Computed values

HCOOH* dissociation to CHOH* and O* on the PhEt-covered Mo(321) surface (1.2 PhEt/nm²), 1.67 nm² cell, PhEt: ethylbenzene; harmonic transition-state theory on r2SCAN+rVV10//rev-vdW-DF2 (remark: the same calculation in rev-vdW-DF2 missed its lab check on clean surfaces' barriers; any barrier to entering the layer is left out); log10 of the reactive sticking coefficient at 300 °C, neglecting site blocking by the layer 0.0
free-standing wurtzite (P6_3mc) AlN(0001) slab with 2 cation layers, 2×2 cell, with 3 × (OH⁻ added on the positive face and H⁺ added on the negative face) per 33 Å² cell; one-shot HSE06 on r2SCAN+rVV10 orbitals and geometries (remark: not checked against measurements; it may have no barrier to the lower form; rough, as the bare film leaves this phase; only metastable); H2O uptake energy of the bare film, normalised to the number of charge pairs placed on its faces (negative if favourable) -1.698 eV
amorphous MgAl2O4 with one added Co atom, charge 0, mean over cells; r2SCAN+rVV10 on r2SCAN geometries (remark: not checked against measurements; a learned potential made the glass; charge or spin leaves the guest in some cells); barrier to diffuse 10 Å from its lowest-energy site 2.21 eV
regular Al atom (as a self-trapping site) near the interface of amorphous Al2O3 on amorphous InGaZn4O7, 2.2 Å into the amorphous Al2O3 from interface 2, at a site bonded to 4 O; HISS (remark: one site in one model; shallow levels aren't counted); stable defect charge from VBM to CBM of amorphous InGaZn4O7 0.00 e